1. EuGe2-type BaSi2, Ca replacing Ba, doped with 11.1% calcium: HSE06 hybrid DFT D(E) averaged from about 0.4 eV below to about 0.4 eV above E_F 0.191 states/eV per atom
2. InGaSe3 in Cc, neutral vacant Se site (next to 1 Ga and 1 In), 30-atom supercell: HSE06 hybrid DFT calculated largest eigenvalue gap in the neighborhood of the Fermi level 2.139 eV, calculated HOMO-LUMO energy gap ΔE_HL 2.139 eV